Calculated properties

La3Ni9Si2 in Immm, orthorhombic by r²SCAN → main component V_zz of the EFG tensor at Si 4.31 ×10²¹ V/m², η of the EFG at Si 0.00
Gd2Mo4O15 in P-1, triclinic by HSE → computed minimum direct band gap 3.84 eV